Computed values

LDA run on TiCo2Ni (P4/mmm) finished: average DOS within approximately ±0.2 eV of the Fermi level = 1.189 states/eV per atom, average vF = 2.184 10⁵ m/s, spin polarization near the Fermi level = -12.94 %, maximum spin magnetic moment on a single atom = 0.559 μ_B
PBE run on vanadium nitride (P6_3/mmc), initial space group P63/mmc finished: average DOS within approximately ±0.2 eV of the Fermi level = 0.388 states/eV per atom
PBEsol run on RuPdTi2Ge4 (Pm) finished: average DOS within approximately ±0.2 eV of the Fermi level = 0.639 states/eV per atom
PBEsol run on Mn3Fe3Ni4 (P4/mmm), +2.4% [110] uniaxial strain (remark: doubtful) finished: average DOS within approximately ±0.2 eV of the Fermi level = 1.178 states/eV per atom, spin polarization near the Fermi level = 32.17 %, maximum spin magnetic moment on a single atom = 2.489 μ_B, E_strain = 3.472 meV/atom, uniaxial stress (tension positive) = 4.374 GPa
rev-vdW-DF2 run on rock-salt hafnium carbide (Fm-3m) finished: average DOS within approximately ±0.2 eV of the Fermi level = 0.136 states/eV per atom
PBE run on Sr2TiRuO6 (I4/m), +1% biaxial strain in (100), no Poisson relaxation finished: average DOS within approximately ±0.2 eV of the Fermi level = 0.599 states/eV per atom, E_strain = 2.769 meV/atom, half-trace of the in-plane stress tensor (compression negative) = 3.857 GPa
SCAN run on CsCl-type ruthenium monosilicide finished: average DOS within approximately ±0.2 eV of the Fermi level = 0.111 states/eV per atom, energy relative to the P213 phase = -47.61 meV/atom
PBE run on Nb5Al2C3 (R-3m) finished: average DOS within approximately ±0.2 eV of the Fermi level = 0.303 states/eV per atom
PBE run on VRh3 (Pm-3m), +2.4% uniaxial strain along [001] finished: average DOS within approximately ±0.2 eV of the Fermi level = 0.620 states/eV per atom, average vF = 4.696 10⁵ m/s
r²SCAN run on YPbPS (P4/mmm), (001) biaxial strain, ε = +1.2% finished: average DOS within approximately ±0.2 eV of the Fermi level = 0.047 states/eV per atom, E_strain = 4.133 meV/atom, half-trace of the in-plane stress tensor (compression negative) = 2.249 GPa
PBE run on Ti2MoVSi4 (Pmm2), (010) biaxial strain, ε = -1.5% finished: average DOS within approximately ±0.2 eV of the Fermi level = 0.566 states/eV per atom, E_strain = 4.966 meV/atom, half-trace of the in-plane stress tensor (compression negative) = -3.796 GPa
PBE run on MoTaN2 (P4/mmm) (remark: doubtful) finished: average DOS within approximately ±0.2 eV of the Fermi level = 0.567 states/eV per atom